DFT results

| Compound | Theory | Remark | Dopant-induced volume change [Å³] | Residual energy after dopant removal [eV] | Magnitude of the residual volume change after removing the dopant [Å³] |
|---|---|---|---|---|---|
| Ga for Si in plane 3 (site 1, with 2 Ge and 2 Si as neighbours) at a contact of amorphous Ti0.62(Si,Ge)0.38 on Si0.5Ge0.5, sample 1 | r2SCAN | - | 1.55 | 9e-05 | 0.029 |
| Si-site Al at the junction of amorphous Ti0.50Si0.50 with Si (sample no. 7, layer 2, site no. 2, local environment: 1 Ti, 4 Si) | r2SCAN | - | 1.99 | 0.014 | 2.2 |
| P for Ge in plane 1 (site 3, with 1 Ti, 2 Ge and 2 Si as neighbours) at a contact of amorphous Ti0.50(Si,Ge)0.50 on Si0.5Ge0.5, sample 17 | r2SCAN | - | 4.97 | 7e-05 | 0.12 |
| Al-doped a-Ti0.50(Si,Ge)0.50/Si0.5Ge0.5 contact (sample 1, dopant on Ge site 3 in plane 4, with 2 Ge and 2 Si neighbors) | r2SCAN | - | 0.699 | 0.00071 | 0.14 |
| substitutional As on Si site 11 (5 Ti and 2 Si neighbors) in the film of the amorphous Ti0.50Si0.50/Si contact (sample 6) | r2SCAN | - | 1.92 | 0.0014 | 0.20 |
| a-Ti0.50Si0.50/Si interface model 14 with Sb_Si in plane 5 (site 1, 4 Si in the first shell) | r2SCAN | - | 9.07 | -0.00015 | 0.16 |
| amorphous Ti0.50Si0.50 contact on Si (wide sample 10) with Ga in place of the Si atom at site 10 in the film (adjacent to 4 Ti and 3 Si) | r2SCAN | - | 1.28 | 0.0017 | 0.95 |
| Se in a void of the film (site 1, with 4 Ti, 2 Ge and 1 Si as neighbours) at a contact of amorphous Ti0.62(Si,Ge)0.38 on Si0.5Ge0.5, sample 4 | r2SCAN | - | 14.4 | 0.00038 | 0.032 |
| P for Si in plane 1 (site 5, with 1 Ti and 4 Si as neighbours) at a contact of amorphous Ti0.50Si0.50 on Si, wide sample 6 | r2SCAN | - | -4.04 | 0.0010 | 0.037 |
| As_Si at the a-Ti0.50(Si,Ge)0.50/Si0.5Ge0.5 interface (sample 23, plane 3, site 1, coordinated by 4 Si) | r2SCAN | - | 1.76 | 0.00047 | 0.038 |
| Sn for Ge in plane 1 (site 3, with 1 Ni, 1 Ge and 2 Si as neighbours) at a contact of amorphous Ni0.50(Si,Ge)0.50 on Si0.5Ge0.5, sample 2 | r2SCAN | - | 6.67 | -0.0026 | 0.16 |
| a-Ti0.33Si0.67/Si interface model 4 with Sn_Si in plane 3 (site 2, 4 Si in the first shell) | r2SCAN | - | 7.04 | 0.00033 | 0.10 |
| boron impurity replacing silicon at film site 1, surrounded by 4 Si atoms, in sample 3 of an amorphous Ti0.33Si0.67 contact to silicon | r2SCAN | - | -11.9 | 0.0011 | 0.089 |
| amorphous Ti0.50Si0.50 contact on Si (wide sample 4) with In in place of the Si atom at site 22 in the film (adjacent to 8 Ti and 2 Si) | r2SCAN | - | 5.95 | 0.00058 | 0.56 |
| Sb for Si in plane 2 (site 1, with 4 Si as neighbours) at a contact of amorphous Ni0.50Si0.50 on Si, sample 3 | r2SCAN | - | 7.97 | 0.0010 | 0.34 |
| Sb_Si point defect in layer 2 of Si0.5Ge0.5/a-Ti0.33(Si,Ge)0.67 interface sample 4 (site 3, coordination environment: 1 Ti, 3 Ge, 1 Si) | r2SCAN | - | 10.4 | 0.0016 | 0.030 |
| Sn replacing Si at site 1, coordinated by 4 Ti and 3 Ge, in the amorphous layer of an a-Ti0.62(Si,Ge)0.38/Si0.5Ge0.5 contact (sample 3) | r2SCAN | - | 7.44 | 0.00050 | 0.072 |
| substitutional In on Si site 1 (2 Mo and 2 Si neighbors) in the film of the amorphous Mo0.33Si0.67/Si contact (sample 3) | r2SCAN | - | 3.08 | 0.00093 | 0.057 |
| As_Si defect coordinated to 3 Ge and 1 Si at site 2 in plane 5 of Si0.5Ge0.5/a-Ni0.50(Si,Ge)0.50 junction sample 4 | r2SCAN | - | 3.39 | 0.00060 | 0.039 |
| In for Ge in the film (site 17, with 5 Ti, 1 Ge and 3 Si as neighbours) at a contact of amorphous Ti0.50(Si,Ge)0.50 on Si0.5Ge0.5, wide sample 3 | r2SCAN | - | 6.41 | 0.00073 | 0.14 |
| a-Ti0.50Ge0.50/Ge interface model 2 with Sb_Ge in plane 3 (site 1, 4 Ge in the first shell) | r2SCAN | - | 10.6 | 0.0010 | 0.13 |
| amorphous Ti0.50Si0.50 contact on Si (wide sample 10) with Se in place of the Si atom at site 8 in the film (adjacent to 5 Ti and 4 Si) | r2SCAN | - | 2.43 | 0.00018 | 0.075 |
| Si-site Sb at the junction of amorphous Co0.50Si0.50 with Si (sample no. 2, layer 1, site no. 3, local environment: 4 Co, 2 Si) | r2SCAN | - | 9.54 | 0.00026 | 0.0085 |
| a-Ni0.50Si0.50/Si interface model 3 with As_Si in plane 2 (site 1, 4 Si in the first shell) | r2SCAN | - | 2.15 | 0.00084 | 0.14 |
| a-Hf0.50Si0.50/Si contact sample 3 with interstitial P in the film (site 2, neighbors: 3 Hf, 5 Si) | r2SCAN | the film changed | 11.1 | -0.53 | 2.6 |
| Si-site C at the junction of amorphous Ti0.50Si0.50 with Si (sample no. 14, layer 2, site no. 4, local environment: 3 Ti, 3 Si) | r2SCAN | - | -7.16 | 0.00049 | 0.083 |
| Si-site S at the junction of amorphous Hf0.50Si0.50 with Si (sample no. 4, layer 1, site no. 1, local environment: 1 Hf, 4 Si) | r2SCAN | - | 4.77 | 0.24 | 1.3 |
| sulfur dopant occupying silicon site 3 (surrounded by 4 Si) in atomic plane 3 of wide sample 6 of an amorphous Ti0.50(Si,Ge)0.50 contact to Si0.5Ge0.5 | r2SCAN | - | 6.50 | 0.0019 | 0.57 |
| substitutional Sb on Si site 3 (3 Y and 3 Si neighbors) in the film of the amorphous Y0.33Si0.67/Si contact (sample 4) | r2SCAN | - | 17.9 | -0.010 | 0.67 |
| B_Ge at the a-Ti0.50(Si,Ge)0.50/Si0.5Ge0.5 interface (layer 1, site 2, neighbors: 3 Ti + 2 Ge + 1 Si, sample 2) | r2SCAN | - | -15.3 | 0.0018 | 0.74 |
| a-Pt0.50Si0.50/Si interface model 2 with B_Si in plane 2 (site 4, 4 Si in the first shell) | r2SCAN | - | -11.7 | 0.00093 | 0.033 |
| wide model 7 of the a-Ti0.50Si0.50/Si interface with S_Si in plane 3 (site 1, 4 Si in the first shell) | r2SCAN | - | -2.69 | 0.0018 | 0.26 |